With DFT (r2SCAN), we obtain for a cerium dopant on a hafnium site in o-hafnium oxide in Pca21, no. 29 (remark: this charge state isn't settled) a cerium Bader net charge at a total defect charge of +2 of 2.40 e.
With DFT (r2SCAN), we obtain for a cerium dopant on a tantalum site in B-tantalum pentoxide a cerium Bader net charge at a total defect charge of +1 of 2.45 e, a cerium Bader net charge at a total defect charge of -1 of 2.46 e and a cerium Bader net charge at a total defect charge of -2 of 2.24 e.
With DFT (r2SCAN), we obtain for Ce on Zr's site in HfZrO4 in P21 (an ordered alloy) (remark: this charge state isn't settled) a cerium Bader net charge at a total defect charge of +2 of 2.41 e.